Computed values

r2SCAN meta-GGA run on Cu3ScY2 in P4/mmm finished: average atomic basin volume of yttrium from Bader analysis = 16.6 Å³, average atomic basin volume of scandium from Bader analysis = 11.9 Å³, average atomic basin volume of copper from Bader analysis = 23.8 Å³
r2SCAN meta-GGA run on MgCu2Zn10 in Fmmm finished: average atomic basin volume of magnesium from Bader analysis = 6.8 Å³, average atomic basin volume of copper from Bader analysis = 13.8 Å³, average atomic basin volume of zinc from Bader analysis = 15.3 Å³
r2SCAN meta-GGA run on Nb2Zr2Sr3O12 in R-3m finished: average atomic basin volume of strontium from Bader analysis = 16.7 Å³, average atomic basin volume of zirconium from Bader analysis = 9.7 Å³, average atomic basin volume of niobium from Bader analysis = 8.8 Å³, average atomic basin volume of oxygen from Bader analysis = 14.6 Å³
r2SCAN meta-GGA run on Sn4Zr2HfSb2 in C2 finished: average atomic basin volume of hafnium from Bader analysis = 16.9 Å³, average atomic basin volume of zirconium from Bader analysis = 16.5 Å³, average atomic basin volume of tin from Bader analysis = 24.9 Å³, average atomic basin volume of antimony from Bader analysis = 27.0 Å³
r2SCAN meta-GGA run on Sr4GaON3 in Pbca finished: average atomic basin volume of strontium from Bader analysis = 17.7 Å³, average atomic basin volume of gallium from Bader analysis = 13.2 Å³, average atomic basin volume of oxygen from Bader analysis = 20.0 Å³, average atomic basin volume of nitrogen from Bader analysis = 18.4 Å³
r2SCAN meta-GGA run on RuCo in Pmma finished: average atomic basin volume of cobalt from Bader analysis = 10.2 Å³, average atomic basin volume of ruthenium from Bader analysis = 14.1 Å³
r2SCAN+U run on CrMgF5 in Immm finished: average atomic basin volume of magnesium from Bader analysis = 5.2 Å³, average atomic basin volume of chromium from Bader analysis = 7.2 Å³, average atomic basin volume of fluorine from Bader analysis = 15.0 Å³
r2SCAN+rVV10 run on Fr3Rb2Br5 in C2/m finished: average atomic basin volume of francium from Bader analysis = 45.7 Å³, average atomic basin volume of rubidium from Bader analysis = 30.5 Å³, average atomic basin volume of bromine from Bader analysis = 48.6 Å³
r2SCAN meta-GGA run on tantalum digermanide in I4/mmm finished: average atomic basin volume of tantalum from Bader analysis = 14.9 Å³, average atomic basin volume of germanium from Bader analysis = 16.7 Å³
r2SCAN meta-GGA run on Al2Zr3 in P4_2/mnm finished: average atomic basin volume of zirconium from Bader analysis = 19.1 Å³, average atomic basin volume of aluminum from Bader analysis = 22.5 Å³
r2SCAN+U run on Tutton's salt Rb2Fe(SO4)2·6H2O finished: average atomic basin volume of rubidium from Bader analysis = 27.1 Å³, average atomic basin volume of iron from Bader analysis = 9.9 Å³, average atomic basin volume of hydrogen from Bader analysis = 1.7 Å³, average atomic basin volume of sulfur from Bader analysis = 3.6 Å³, average atomic basin volume of oxygen from Bader analysis = 17.8 Å³
r2SCAN+U run on MoSn2Ba3O9 in C2/m finished: average atomic basin volume of barium from Bader analysis = 21.5 Å³, average atomic basin volume of tin from Bader analysis = 9.5 Å³, average atomic basin volume of molybdenum from Bader analysis = 10.4 Å³, average atomic basin volume of oxygen from Bader analysis = 12.9 Å³
r2SCAN meta-GGA run on Pd3CeRb2F12 in R-3m finished: average atomic basin volume of rubidium from Bader analysis = 28.0 Å³, average atomic basin volume of cerium from Bader analysis = 15.6 Å³, average atomic basin volume of palladium from Bader analysis = 18.4 Å³, average atomic basin volume of fluorine from Bader analysis = 15.6 Å³
r2SCAN+rVV10 run on BiMgBaSb in I4/mmm finished: average atomic basin volume of barium from Bader analysis = 29.2 Å³, average atomic basin volume of magnesium from Bader analysis = 7.8 Å³, average atomic basin volume of bismuth from Bader analysis = 55.4 Å³, average atomic basin volume of antimony from Bader analysis = 39.4 Å³
r2SCAN meta-GGA run on PtPdMg2 in I4/mmm finished: average atomic basin volume of magnesium from Bader analysis = 5.3 Å³, average atomic basin volume of palladium from Bader analysis = 23.1 Å³, average atomic basin volume of platinum from Bader analysis = 28.5 Å³
r2SCAN meta-GGA run on Ga10PtSr2 in I4/mmm finished: average atomic basin volume of strontium from Bader analysis = 19.1 Å³, average atomic basin volume of platinum from Bader analysis = 23.8 Å³, average atomic basin volume of gallium from Bader analysis = 19.8 Å³
r2SCAN+rVV10 run on RuBr4 in P2/m finished: average atomic basin volume of ruthenium from Bader analysis = 14.2 Å³, average atomic basin volume of bromine from Bader analysis = 30.4 Å³
r2SCAN meta-GGA run on Al2FeTi in F-43m finished: average atomic basin volume of titanium from Bader analysis = 10.8 Å³, average atomic basin volume of iron from Bader analysis = 18.6 Å³, average atomic basin volume of aluminum from Bader analysis = 12.8 Å³
r2SCAN meta-GGA run on Pd4Sc3Y2Si6 in Immm finished: average atomic basin volume of yttrium from Bader analysis = 14.0 Å³, average atomic basin volume of scandium from Bader analysis = 11.7 Å³, average atomic basin volume of palladium from Bader analysis = 21.1 Å³, average atomic basin volume of silicon from Bader analysis = 19.4 Å³
r2SCAN meta-GGA run on strontium magnesium tungstate in P2_1/c finished: average atomic basin volume of strontium from Bader analysis = 15.8 Å³, average atomic basin volume of magnesium from Bader analysis = 4.5 Å³, average atomic basin volume of tungsten from Bader analysis = 8.3 Å³, average atomic basin volume of oxygen from Bader analysis = 13.2 Å³
r2SCAN meta-GGA run on Sc8NSe3S3 in R-3m finished: average atomic basin volume of scandium from Bader analysis = 12.5 Å³, average atomic basin volume of nitrogen from Bader analysis = 16.2 Å³, average atomic basin volume of selenium from Bader analysis = 30.3 Å³, average atomic basin volume of sulfur from Bader analysis = 26.7 Å³
r2SCAN meta-GGA run on GaRh2CaGe in I4mm finished: average atomic basin volume of calcium from Bader analysis = 13.7 Å³, average atomic basin volume of rhodium from Bader analysis = 20.5 Å³, average atomic basin volume of gallium from Bader analysis = 16.7 Å³, average atomic basin volume of germanium from Bader analysis = 18.6 Å³
r2SCAN meta-GGA run on AgPd3Ba6 in P2_1/m finished: average atomic basin volume of barium from Bader analysis = 35.4 Å³, average atomic basin volume of palladium from Bader analysis = 44.4 Å³, average atomic basin volume of silver from Bader analysis = 48.2 Å³
r2SCAN+rVV10 run on C5H6AuCl2N11 in P-1 finished: average atomic basin volume of gold from Bader analysis = 19.5 Å³, average atomic basin volume of carbon from Bader analysis = 8.4 Å³, average atomic basin volume of nitrogen from Bader analysis = 13.8 Å³, average atomic basin volume of hydrogen from Bader analysis = 5.9 Å³, average atomic basin volume of chlorine from Bader analysis = 27.4 Å³